First-principles data

Calculations on Li2PbGeTeS2Se (space group Cm) with optPBE-vdW (remark: doubtful: the cell and its end members may not have kept one structure) yield an energy of mixing from Li2PbGeS3Se and Li2PbGeTe3Se in the Cm structure of 17.16 meV/atom.